{"compound": "an isolated pair of neutral H and Al atoms", "system": "lowest electronic state found, relative to the separate atoms", "method": "scalar-relativistic ωB97M-V", "remark": "not checked against measurements", "interaction energy at a separation of 1.2 Å [eV]": -1.186, "interaction energy at a separation of 1.3 Å [eV]": -2.176}
{"compound": "an isolated pair of neutral H and Re atoms", "system": "lowest electronic state found, relative to the separate atoms", "method": "scalar-relativistic ωB97M-V", "remark": "not checked against measurements", "interaction energy at a separation of 0.3 Å [eV]": 504.1, "interaction energy at a separation of 0.35 Å [eV]": 346.8, "interaction energy at a separation of 0.4 Å [eV]": 246.5}
{"compound": "single gas-phase pair of neutral Pd and Re atoms", "system": "ΔE = E_pair − ΣE_atom, lowest electronic state identified", "method": "scalar-relativistic CCSD(T)", "remark": "not checked against measurements; lacks spin-orbit coupling, which matters here", "interaction energy at a separation of 1.1 Å [eV]": 150.7, "interaction energy at a separation of 1.2 Å [eV]": 92.82, "interaction energy at a separation of 1.3 Å [eV]": 57.17, "interaction energy at a separation of 1.4 Å [eV]": 35.15, "interaction energy at a separation of 1.5 Å [eV]": 21.62, "interaction energy at a separation of 1.6 Å [eV]": 13.36}
{"compound": "single gas-phase pair of neutral Fe and Bi atoms", "system": "ΔE = E_pair − ΣE_atom, lowest electronic state identified", "method": "scalar-relativistic Hartree-Fock", "remark": "not checked against measurements", "interaction energy at a separation of 0.8 Å [eV]": 495.7, "interaction energy at a separation of 0.9 Å [eV]": 313.8}
{"compound": "single gas-phase pair of neutral Cr and Ga atoms", "system": "ΔE = E_pair − ΣE_atom, lowest electronic state identified", "method": "scalar-relativistic r2SCAN", "remark": "not checked against measurements", "interaction energy at a separation of 2 Å [eV]": 0.304, "interaction energy at a separation of 2.2 Å [eV]": -0.516, "interaction energy at a separation of 2.4 Å [eV]": -0.938}
{"compound": "single gas-phase pair of neutral Ru and Ag atoms", "system": "ΔE = E_pair − ΣE_atom, lowest electronic state identified", "method": "scalar-relativistic ωB97M-V", "remark": "not checked against measurements", "interaction energy at a separation of 1.4 Å [eV]": 36.13, "interaction energy at a separation of 1.5 Å [eV]": 23.51, "interaction energy at a separation of 1.6 Å [eV]": 15.22, "interaction energy at a separation of 1.8 Å [eV]": 5.884, "interaction energy at a separation of 2 Å [eV]": 1.359, "interaction energy at a separation of 2.2 Å [eV]": -0.629}
{"compound": "single gas-phase pair of neutral He and Re atoms", "system": "ΔE = E_pair − ΣE_atom, lowest electronic state identified", "method": "scalar-relativistic MP2", "remark": "not checked against measurements; lacks spin-orbit coupling, which matters here", "interaction energy at a separation of 3.25 Å [eV]": 0.034}
{"compound": "single gas-phase pair of neutral Ga and Xe atoms", "system": "ΔE = E_pair − ΣE_atom, lowest electronic state identified", "method": "scalar-relativistic LDA", "remark": "not checked against measurements", "interaction energy at a separation of 2.2 Å [eV]": 1.978, "interaction energy at a separation of 2.4 Å [eV]": 0.804, "interaction energy at a separation of 2.6 Å [eV]": 0.223, "interaction energy at a separation of 2.8 Å [eV]": -0.048, "interaction energy at a separation of 3 Å [eV]": -0.156, "interaction energy at a separation of 3.25 Å [eV]": -0.182}
{"compound": "single gas-phase pair of neutral Se and Kr atoms", "system": "ΔE = E_pair − ΣE_atom, lowest electronic state identified", "method": "scalar-relativistic LDA", "remark": "not checked against measurements", "interaction energy at a separation of 1.3 Å [eV]": 45.36, "interaction energy at a separation of 1.4 Å [eV]": 29.80, "interaction energy at a separation of 1.5 Å [eV]": 19.38, "interaction energy at a separation of 1.6 Å [eV]": 12.46, "interaction energy at a separation of 1.8 Å [eV]": 4.910, "interaction energy at a separation of 2 Å [eV]": 1.770}
{"compound": "single gas-phase pair of neutral Mn and Zn atoms", "system": "ΔE = E_pair − ΣE_atom, lowest electronic state identified", "method": "scalar-relativistic LDA", "remark": "not checked against measurements", "interaction energy at a separation of 0.6 Å [eV]": 630.8, "interaction energy at a separation of 0.7 Å [eV]": 362.3, "interaction energy at a separation of 0.8 Å [eV]": 220.4, "interaction energy at a separation of 0.9 Å [eV]": 137.0, "interaction energy at a separation of 1 Å [eV]": 85.51, "interaction energy at a separation of 1.1 Å [eV]": 54.25}
{"compound": "an isolated pair of neutral Ca and Ta atoms", "system": "lowest electronic state found, relative to the separate atoms", "method": "scalar-relativistic Hartree-Fock", "remark": "not checked against measurements; lacks spin-orbit coupling, which matters here", "interaction energy at a separation of 1 Å [eV]": 149.8, "interaction energy at a separation of 1.1 Å [eV]": 98.29, "interaction energy at a separation of 1.2 Å [eV]": 66.27, "interaction energy at a separation of 1.3 Å [eV]": 45.06, "interaction energy at a separation of 1.4 Å [eV]": 30.76, "interaction energy at a separation of 1.5 Å [eV]": 21.15}
{"compound": "single gas-phase pair of neutral Co and Hf atoms", "system": "ΔE = E_pair − ΣE_atom, lowest electronic state identified", "method": "scalar-relativistic ωB97M-V", "remark": "not checked against measurements", "interaction energy at a separation of 0.3 Å [eV]": 10607.4, "interaction energy at a separation of 0.35 Å [eV]": 7016.5, "interaction energy at a separation of 0.4 Å [eV]": 4726.5, "interaction energy at a separation of 0.45 Å [eV]": 3276.1, "interaction energy at a separation of 0.5 Å [eV]": 2336.3, "interaction energy at a separation of 0.6 Å [eV]": 1251.1}
{"compound": "single gas-phase pair of neutral Y and Ir atoms", "system": "ΔE = E_pair − ΣE_atom, lowest electronic state identified", "method": "scalar-relativistic CCSD(T)", "remark": "not checked against measurements", "interaction energy at a separation of 0.35 Å [eV]": 10145.0, "interaction energy at a separation of 0.4 Å [eV]": 6979.8, "interaction energy at a separation of 0.7 Å [eV]": 1063.3, "interaction energy at a separation of 0.9 Å [eV]": 380.8, "interaction energy at a separation of 1 Å [eV]": 229.7}
{"compound": "single gas-phase pair of neutral Ca and Y atoms", "system": "ΔE = E_pair − ΣE_atom, lowest electronic state identified", "method": "scalar-relativistic ωB97M-V", "remark": "not checked against measurements", "interaction energy at a separation of 0.25 Å [eV]": 8389.1, "interaction energy at a separation of 0.3 Å [eV]": 5521.8, "interaction energy at a separation of 0.35 Å [eV]": 3853.4, "interaction energy at a separation of 0.4 Å [eV]": 2676.9, "interaction energy at a separation of 0.45 Å [eV]": 1899.9, "interaction energy at a separation of 0.5 Å [eV]": 1394.0}
{"compound": "single gas-phase pair of neutral N and Cs atoms", "system": "ΔE = E_pair − ΣE_atom, lowest electronic state identified", "method": "scalar-relativistic MP2", "remark": "not checked against measurements", "interaction energy at a separation of 0.2 Å [eV]": 7107.3, "interaction energy at a separation of 0.25 Å [eV]": 4386.4, "interaction energy at a separation of 0.3 Å [eV]": 2893.7, "interaction energy at a separation of 0.35 Å [eV]": 2017.7, "interaction energy at a separation of 0.4 Å [eV]": 1456.2, "interaction energy at a separation of 0.45 Å [eV]": 1066.5}
{"compound": "single gas-phase pair of neutral Nb and Ag atoms", "system": "ΔE = E_pair − ΣE_atom, lowest electronic state identified", "method": "scalar-relativistic PBE0", "remark": "not checked against measurements", "interaction energy at a separation of 2.2 Å [eV]": -0.156, "interaction energy at a separation of 2.4 Å [eV]": -1.011}